At the DFT (PBEsol) level, ordered TaAs0.5P0.5 (Imm2) (Imm2 order with 33% unlike pairs) shows a formation energy of -0.80 eV per atom.

At the DFT-LDA level, Cd2SnCuO4 (Imm2) (remark: doubtful: it relaxed to a cell whose proportions differ from the given one's by over 8%) shows a formation energy of -1.03 eV per atom.

At the SCAN level, BeCdSi2As4 (I-4) (remark: doubtful: it includes the strain energy of another functional's geometry) shows a formation energy of -0.19 eV per atom.

At the r²SCAN+rVV10 level, Pb2Bi2S5 (P3m1) (P3m1 order with 21% unlike pairs) (remark: doubtful: it includes the strain energy of another functional's geometry) shows a formation energy of -0.50 eV per atom.